Calculated properties

Ni4CoO8 [C2/m] was studied in r²SCAN+U, where its magnetic moment at the Co site equals -0.05 μB. P-Cu2WS4 was studied in r²SCAN+rVV10, where its electron band mass equals 1.10 m_0. Within r2SCAN, Y2Mg2Cu15 [R-3m] is found to have a formation enthalpy of -0.12 eV atom⁻¹. Within r²SCAN+rVV10, C12H13O9Rb [P-1] is found to have a ratio of bulk to shear moduli (K/G) of 1.80, a longitudinal speed of sound of 4.56 km/s, a transverse sound velocity of 2.58 km/s, a mean sound velocity vm of 2.87 km/s, a TD of 409 K and a lower limit of lattice thermal conductivity of 1.2 W/mK. Within r²SCAN+SOC, Ba4PbSe5 [I4] is found to have a valence-band spin splitting of 72 meV, a valence-band linear Rashba/Dresselhaus spin-splitting coefficient of 0.42 eV Å and a conduction-band spin splitting of 12 meV. Within r²SCAN+SOC, MgCdCr4Se8 [F-43m] is found to have a magnetic polarization J (spin only) of 0.45 T. TiVGeC [P-3m1] was studied in r2SCAN, where its free-carrier plasma frequency equals 4.03 eV, its rms band velocity at the Fermi level equals 4.74 ×10⁵ m/s, its ρ0 × λ equals 15.1 ×10⁻¹⁶ Ω m², its smallest principal plasma frequency equals 2.97 eV, its maximum plasma frequency equals 4.46 eV and its resistivity–mean free path product along the best axis equals 12.1 ×10⁻¹⁶ Ω m². Within r2SCAN, Pd4PtAu7 [P-3m1] is found to have an ε2^inter(3 eV) of 9.7 and an ε2^inter(5 eV) of 4.9. Within r2SCAN, NbNiB3 [Cmcm] is found to have an ε2^inter(3 eV) of 15 and an ε2^inter(5 eV) of 9.6. Within r2SCAN, Y2AuAl2 [P4/mbm] is found to have an absorption cross section per particle volume (C_abs/V) for a small sphere immersed in water, 400 to 700 nm of 16 μm²/μm³ and an absorption cross section per particle volume (C_abs/V) for a small sphere immersed in water, 700 to 1350 nm of 6.1 μm²/μm³. Within r2SCAN, Yb(NH2)2 [I41/amd] is found to have an absorption cross section per particle volume (C_abs/V) for a small sphere immersed in water, 400 to 700 nm of 12 μm²/μm³ and an absorption cross section per particle volume (C_abs/V) for a small sphere immersed in water, 700 to 1350 nm of 6.9 μm²/μm³. HfNbZn [Amm2] was studied in r2SCAN, where its ε2^inter(0.5 eV) equals 83, its ε2^inter(0.75 eV) equals 59, its ε2^inter(1 eV) equals 44, its ε2^inter(1.25 eV) equals 33, its ε2^inter(1.5 eV) equals 26 and its ε2^inter(2 eV) equals 21. Within r2SCAN, HfPt5Zn2 [I4/mmm] is found to have a shear modulus of elasticity of 85.8 GPa, an E of 228 GPa, a lateral contraction ratio ν of 0.33, a D_calc of 17.6 g/cc, a B of 219 GPa and an elastic anisotropy index Aᵁ of 0.64. Within r2SCAN, Sr2Pd [Pnma] is found to have a spectral reflectance R(λ) at 450 nm of 37 %, a spectral reflectance R(λ) at 550 nm of 49 %, a spectral reflectance R(λ) at 633 nm of 59 % and a spectral reflectance R(λ) at 650 nm of 61 %. Hf2Ti2C3 [C2/m] was studied in r2SCAN, where its bulk resistivity times mean free path along the axis where the product is largest equals 38.5 ×10⁻¹⁶ Ω m². VOF2 [P1] was studied in r²SCAN+U, where its magnetic moment per atom equals 0.25 μ_B/atom. Zn2Ga4Al3 [P3m1] was studied in r2SCAN, where its avg. Bader charge (Zn) equals -0.15 e, its avg. Bader charge (Ga) equals -0.19 e and its avg. Bader charge (Al) equals 0.35 e. Within HSE06, K3Li2IO6 [C2/m] is found to have a calculated lowest direct bandgap of 4.04 eV, a calculated band gap with SOC of 3.93 eV and a calculated direct gap Eg,dir with spin-orbit coupling included of 4.05 eV. YPt3B [P21/m] was studied in r2SCAN, where its density of states at the Fermi level with spin-orbit coupling equals 0.22 per eV per atom and its cohesive energy per atom with spin-orbit coupling (SOC) equals 6.03 eV atom⁻¹. Within r2SCAN, Ti8InBi2 [C2/m] is found to have a largest sphere-integrated spin magnetisation of 1.14 μB. YbPtGe2 [Immm] was studied in r2SCAN, where its spectral reflectance R(λ) at 450 nm equals 44 %, its spectral reflectance R(λ) at 550 nm equals 47 %, its spectral reflectance R(λ) at 633 nm equals 49 % and its spectral reflectance R(λ) at 650 nm equals 49 %. CsNiBr4 [C2/m] was studied in r²SCAN+U+rVV10, where its atomic volume equals 31.7 Å³ per atom. Within r²SCAN+U, Mn2Am2O7 [Fd-3m] is found to have a 3d orbital population per Mn atom (occupied states) of 4.8, a band center ε_3d − EF of occupied Mn states of -4.73 eV, a 6d orbital population per Am atom (occupied states) of 1.2, a band center ε_6d − EF of occupied Am states of -4.90 eV, a 5f orbital population per Am atom (occupied states) of 6.1 and a band center ε_5f − EF of occupied Am states of -1.35 eV. Within r²SCAN+rVV10 shifted to the HSE06 gap, C15H8FNO2 [P-1] is found to have a long-wavelength refractive index of 1.94, a high-frequency dielectric constant of 3.77, a n at 589 nm of 2.06, a Δn(λ → ∞) of 0.761, a birefringence Δn at 589 nm of 0.954 and a reciprocal dispersive power of 9.1.